Simulation summary

compound & system & functional & remark & peak cross-section of the O K-edge absorption (1st of 3 peaks) [Mb] & peak cross-section of the O K-edge absorption (2nd of 3 peaks) [Mb] & peak cross-section of the O K-edge absorption (3rd of 3 peaks) [Mb] \\
\hline
amorphous InGaZnO4 & O atom (neighbours Ga at 1.81 Å (which has 4 O), In at 2.06 Å (6 O), In at 2.10 Å (5 O)), defect-free, quenched sample 8, 1 eV broadening, energy scale calibrated to ZnO's measured peak & r²SCAN with half a core hole & not checked against measurements; a learned potential made the glass & 0.75 & 0.97 & 0.95 \\